DFT results

Formula  Symmetry  System  Theory  Remark  Result
Cu4MnSe4  I-42m  neutral Mn vacancy, 36-atom cell, chemical potentials of the pure elements  PBEsol  -  defect formation enthalpy ΔHf 1.05 eV
MgZrRhIn(110)  F-43m  film 11.6 angstroms in thickness  PBEsol  -  surface formation energy 1.57 J m⁻²
AuCuZn2  Pmmn  (100) surface, 4.4 Å film  r²SCAN+D3(BJ)-ATM  -  electron work function 4.63 eV
ilmenite-type ZnGeO3  -  Rh on the Ge site, 1/8 substitution  r²SCAN+D3(BJ)  doubtful: the run may have ended in a false, metastable or unconverged electronic or spin state  largest on-site spin moment 0.507 μ_B
Hf5MoFe4(110)  P4/mmm  film 8.8 angstroms in thickness  r²SCAN+rVV10  doubtful: it includes the strain energy of another functional's geometry  surface formation energy 2.46 J m⁻²
Rb2KOCl(110)  Cmcm  film 15.8 angstroms in thickness  r2SCAN  -  calculated energy band gap 1.13 eV
A15 Cr3Si  -  Na on the Si site, 1/8 substitution  HSE06  -  near-Fermi-level density of states (DOS, window half-width ≈ 0.4 eV) 0.511 states/eV per atom
Lu3AlO6  R-3  -  r2SCAN  -  a-axis length 9.057 angstrom; c-axis length 10.42 angstrom
ZrSnSe4  Cmc21  sheet, N = 3 layers  MS-PBEl  -  conduction band minimum below the vacuum level 4.08 eV
Ba3Sb2O  Pbam  Pb substituting for Sb (site 2 of 2), 1 in 16  PBEsol  doubtful  ΔE_sub 1.17 eV
TiRhCoZn(110)  F-43m  film 6.2 angstroms in thickness  HSE06  -  near-Fermi-level density of states (DOS, window half-width ≈ 0.2 eV) 0.575 states/eV per atom
Rh2NiAl3  P4/mmm  (110) surface, 8.4 Å film  HSE06  doubtful: it includes the strain energy of another functional's geometry  surface formation energy 1.85 J m⁻²
Hf3Ti2Sb3  P63/mcm  -  PBEsol  -  near-Fermi-level density of states (DOS, window half-width ≈ 0.4 eV) 0.842 states/eV per atom
K5PdO2I  P4/mmm  Ca on the K site (14-fold site), 1/20 substitution  PBEsol  -  ΔE_sub -0.65 eV
NH4At(110)  P-43m  film 9.2 angstroms in thickness  SG4  -  ionisation energy 4.72 eV
Sc3Cu2Al(101)  P4/mmm  film 9.2 angstroms in thickness  PBEsol  -  electron work function 3.62 eV